Calculations on HGaO2 in Pnnm with DFT-PBE yield a ΔE (vs. Pmn21 phase) of 12.37 meV atom⁻¹.

With PBE+U, we obtain for MgO2Zn in P3m1, no. 156 a ΔE (vs. Pmn21 phase) of 0.24 meV atom⁻¹.

With DFT-PBE, we obtain for CuAu-ordered GaAlN2 in P-4m2 (remark: doubtful: it includes the strain energy of another functional's geometry) a ΔE (vs. Pmn21 phase) of 9.81 meV atom⁻¹.

Calculations on AlInN2 in P3m1, no. 156 with DFT-PBEsol yield a ΔE (vs. Pmn21 phase) of 49.69 meV atom⁻¹.